With r2SCAN+rVV10, we obtain for the reaction Zn-O + H2 → Zn-H + H-O of one molecule with one Zn-O bond in a-Zn₂SiO₄ (at one 3.36 Å bond picked for a low transition state, with the attacked Zn bonded to 3 O, and the leaving O to 1 Si and 2 Zn at angles of 65°, 113° and 139° to the bond, in the product) (remark: a learned potential made the glass; other bonds change too; reducing the cations instead may be far more favourable; the attacked bond doesn't fully break) a Zn(attacked)–O(leaving) distance of 2.96 Å, a Zn–H attack distance (target atom to the attacking atom of the molecule) of 1.70 Å, a H–H separation between the attacking and transferring atoms of the molecule of 2.46 Å and a leaving O–transferred H separation of 1.03 Å.